Calculated properties

When monoclinic In₂Al₃As₅ [C2, #5] is calculated with DFT (PBE), the shortest Al–neighbor distance in the first coordination shell is 2.477 Å and the largest Al–ligand distance in the first coordination shell is 2.496 Å.
When monoclinic Ba₃Al₂ZrO₈ [Cm, #8] is calculated with PBE+U, the electron band mass is 0.56 m_0.